Calculated properties

Calculations on the r-TiAl2(001) surface (12.1 Å thick film) with r2SCAN+rVV10 yield a work function of 4.41 eV.